Simulation summary

formula & system & functional & remark & ΔE$_{FS}$ vs. neutral site + H$_{2}$(g) [eV] \\
\hline
near-interface V_O, monoclinic HfO$_{2}$(001) on amorphous SiO$_{2}$ & 0.8 Å into the monoclinic HfO2 from interface 2, total charge 0, reaction: among the atoms of the O vacancy + H2, a step that forms Hf-H & HISS & one path at one site in one model; not checked against measurements & -2.24 \\